compound  symmetry  case  theory  remark  result
Li2SrTiS4  I-42m  -  r2SCAN  -  E_f -1.7 eV atom⁻¹
InP: InP with 2 N added, and 2 In and 1 P removed, structure c5a372  -  -  r2SCAN  -  energy difference ΔE with respect to the starting configuration -2.04 eV
ZrBe₄Al₈  I4/mmm  -  r2SCAN  -  E_f 0.0 eV atom⁻¹
germanium(II) sulfide  Pca2₁  -  r2SCAN+D4  -  E_exf 25.1 meV/Å^2
Na₃TaTe₄  P-43m  -  r2SCAN+rVV10  -  magnetic moment per atom 0.0 μ_B/atom
RbIF  I4/mmm  -  r2SCAN+rVV10  -  E_f -1.9 eV atom⁻¹
Σ5(210) Fe boundary containing B solute  -  -  Ours   (PBE)  -  solute segregation energy -2.75 eV per solute; embrittling potency -1.07 eV per solute; energy of segregation of the least tightly bound solute -2.75 eV; GB excess volume 0.523 Å
GdRuSi  P4/nmm  (001) face  RPBE  on (001), nearest to Si  dissociative adsorption barrier of gas-phase N₂ (RPBE) 0.59 eV; dissociation barrier of adsorbed N₂ (RPBE) 0.85 eV; transition-state energy ETS for dissociative adsorption of N₂ with the RPBE functional 0.59 eV; final-state energy EFS for N₂ dissociation (adjacent fragments, RPBE) -0.76 eV
NiBN  P-3m1  -  r2SCAN  -  crystallographic density Dx 5.30 g/cm³; decomposition energy (negative if stable) 194 meV/atom; cohesive energy 5.94 eV atom⁻¹; density of states at the Fermi level 0.35 per eV per atom
Pt overlayer separated from the (110) face of GaAs by 3 silicon planes  -  -  PBEsol  -  common logarithm of the midgap density of states (DOS) 13.25 per eV and cm²; work of separation W_sep 2.62 J m⁻²
Hf(HPO3)2  P-3m1  -  r2SCAN+rVV10  -  hole self-trapping energy 0.47 eV; depth of the hole polaron level 1.70 eV
Sr₃SnSe₄  Pmm2  -  r2SCAN+rVV10  -  mean atomic volume 30 Å³ per atom